First-principles data

compound; space group; theory; theoretical electronic band gap [eV]
Rb2Pt3PuO12; R-3m, rhombohedral; HSE06; 0.00